{"compound": "VFeRhPt", "space_group": "Pmmm", "method": "GGA-PBEsol", "remark": "doubtful", "electronic density of states near the Fermi level (within about 0.2 eV) [states/eV per atom]": 0.575, "average Fermi velocity [10⁵ m/s]": 3.569, "spin polarization near the Fermi level [%]": -49.88, "Hill-averaged shear modulus GH [GPa]": 144.9, "Young's modulus E in the Hill approximation [GPa]": 361.8, "max. atomic spin moment ms [μB]": 2.499}
{"compound": "SrNb2Cu2", "space_group": "I4/mmm", "method": "GGA-PBEsol", "electronic density of states near the Fermi level (within about 0.2 eV) [states/eV per atom]": 1.021}
{"compound": "HfPd6Cd", "space_group": "P4/mmm", "system": "fixed HfPd6In cell", "method": "HISS", "electronic density of states near the Fermi level (within about 0.2 eV) [states/eV per atom]": 0.242}
{"compound": "Hf3Zn2In", "space_group": "P4/mmm", "system": "+1% strain along the [001] axis, no transverse cell relaxation", "method": "r²SCAN", "electronic density of states near the Fermi level (within about 0.2 eV) [states/eV per atom]": 0.721, "strain-induced change in total energy [meV atom⁻¹]": 0.746, "longitudinal stress in uniaxial tension (+) or compression (−) [GPa]": 1.488}
{"compound": "NbCoNiAl", "space_group": "F-43m", "system": "+1% uniaxial strain along [111]", "method": "WC", "electronic density of states near the Fermi level (within about 0.2 eV) [states/eV per atom]": 1.027, "average Fermi velocity [10⁵ m/s]": 2.101, "spin polarization near the Fermi level [%]": -22.24, "max. atomic spin moment ms [μB]": 0.489}
{"compound": "Zr3Rh2AuAl3", "space_group": "P-62m", "method": "r²SCAN", "remark": "doubtful: the average over energy may be far from the value at the Fermi level itself, and can even change the other way", "electronic density of states near the Fermi level (within about 0.2 eV) [states/eV per atom]": 0.330}
{"compound": "Ba2MnZn2As2O2", "space_group": "I4/mmm", "system": "+0.5% (001) biaxial strain", "method": "TM", "electronic density of states near the Fermi level (within about 0.2 eV) [states/eV per atom]": 0.117, "spin polarization near the Fermi level [%]": -20.69, "max. atomic spin moment ms [μB]": 4.275}
{"compound": "ZrAl2Ge", "space_group": "I4/mmm", "method": "GGA-PBEsol", "electronic density of states near the Fermi level (within about 0.2 eV) [states/eV per atom]": 0.415, "average Fermi velocity [10⁵ m/s]": 5.037, "Hill-averaged shear modulus GH [GPa]": 73.62, "Young's modulus E in the Hill approximation [GPa]": 181.5, "single-crystal elastic constant C11 [GPa]": 206.2, "single-crystal elastic constant C12 [GPa]": 110.4}
{"compound": "ZrIrCoAl", "space_group": "F-43m", "method": "r²SCAN", "electronic density of states near the Fermi level (within about 0.2 eV) [states/eV per atom]": 0.261, "average Fermi velocity [10⁵ m/s]": 4.858, "spin polarization near the Fermi level [%]": 99.90, "max. atomic spin moment ms [μB]": 1.317}
{"compound": "TaWRu4Ir2", "space_group": "C2/m", "method": "rVV10", "electronic density of states near the Fermi level (within about 0.2 eV) [states/eV per atom]": 0.874}
{"compound": "Ti6PtSn", "space_group": "Pm-3", "method": "LDA+SOC", "electronic density of states near the Fermi level (within about 0.2 eV) [states/eV per atom]": 1.169}
{"compound": "BaMg3La2", "space_group": "P4/mmm", "system": "-1.5% uniaxial strain along [110]", "method": "r²SCAN", "electronic density of states near the Fermi level (within about 0.2 eV) [states/eV per atom]": 0.903, "strain-induced change in total energy [meV atom⁻¹]": 0.972, "longitudinal stress in uniaxial tension (+) or compression (−) [GPa]": -0.652}
{"compound": "Nb2BC", "space_group": "Amm2", "method": "HSE06", "electronic density of states near the Fermi level (within about 0.2 eV) [states/eV per atom]": 0.311, "average Fermi velocity [10⁵ m/s]": 7.365}
{"compound": "Cu2TiAs2", "space_group": "P-3m1", "method": "GGA-PBEsol", "electronic density of states near the Fermi level (within about 0.2 eV) [states/eV per atom]": 0.257, "Hill-averaged shear modulus GH [GPa]": 47.37, "Young's modulus E in the Hill approximation [GPa]": 126.1, "single-crystal elastic constant C11 [GPa]": 192.5, "single-crystal elastic constant C12 [GPa]": 87.24, "single-crystal elastic constant C13 [GPa]": 94.20}
{"compound": "Co2Ni3Ag", "space_group": "P4/mmm", "system": "-0.75% biaxial strain in the (001) plane", "method": "rVV10", "electronic density of states near the Fermi level (within about 0.2 eV) [states/eV per atom]": 1.046, "spin polarization near the Fermi level [%]": -71.04, "max. atomic spin moment ms [μB]": 1.692}
{"compound": "La4P3Sb", "space_group": "Cmmm", "method": "GGA-PBEsol", "electronic density of states near the Fermi level (within about 0.2 eV) [states/eV per atom]": 0.131, "Hill-averaged shear modulus GH [GPa]": 40.85, "Young's modulus E in the Hill approximation [GPa]": 102.9, "VRH Poisson's ratio": 0.260, "vL (polycrystal) [km/s]": 4.725, "polycrystalline shear wave velocity [km/s]": 2.691}